First-principles data

Crystal  Space group  System  Theory  Result
WMoS3Se  Imm2  V substituting for Mo (site 1 of 2), 1 in 4  r2SCAN+D3(BJ)  a-axis lattice constant 3.209 Å; unit-cell edge length b 24.76 Å; c lattice constant 5.551 Å; mean dopant–neighbour distance over the 6 closest atoms 2.354 Å; relative change in volume per atom -1.210 %
LuHCl  -  sheet  r²SCAN  a-axis lattice constant 3.625 Å; thickness t measured between outermost atomic centres 5.963 Å